Computed values

Crystal & Symmetry & Theory & Remark & E$_{form}$ [eV/atom] \\
\hline
trigonal Pb$_{2}$SeCTe$_{5}$ & P3m1, no. 156 & r2SCAN meta-GGA & doubtful: it includes the strain energy of another functional's geometry & 0.39 \\